With DFT-LDA, we obtain for the ordered Cd₀.₂Zn₀.₈Se₀.₂Te₀.₈(112̄0) surface (R3m) (8.6 Å thick layer) (remark: doubtful: it includes the strain energy of another functional's geometry) a γ_surf of 0.42 J m⁻². With GGA-PBEsol, we obtain for the SnTe₃(110) surface (P4/mmm) (15.7 Å thick layer) (remark: doubtful) a γ_surf of 0.20 J m⁻². Calculations on the Sn₄ZnCo₂(101̄1) surface (R3̄m) (10.8 Å thick layer) with rev-vdW-DF2 (remark: doubtful: it includes the strain energy of another functional's geometry) yield a γ_surf of 1.01 J m⁻². Calculations on the (110) surface of K2NiO2 (I4/mmm) (5.5 Å film) with r2SCAN+rVV10 yield a γ_surf of 0.32 J m⁻². With MACE-MPA-0 (machine-learned potential), we obtain for the (100) surface of ZrMn2P2 (I4/mmm) (5.7 Å film) a γ_surf of 1.80 J m⁻². With GGA-PBEsol, we obtain for the Au₅Hf(100) surface (C2/m) (4.4 Å thick layer) a γ_surf of 1.21 J m⁻². With GGA-PBEsol, we obtain for the (100) surface of GeS2 (Fdd2) (9.2 Å film) a γ_surf of 0.41 J m⁻². With r²SCAN, we obtain for the α″-Fe₈N(101) surface (12.4 Å thick layer) a γ_surf of 2.53 J m⁻².